Q: What does r2SCAN meta-GGA give for ψ-In2Au3?
A: The principal component of the electric field gradient at the indium site is -2.35 ×10²¹ V/m², the ηQ(In) is 0.00, the In NQCC (absolute value) is 43.8 MHz and the highest-frequency In NQR line is 7.31 MHz.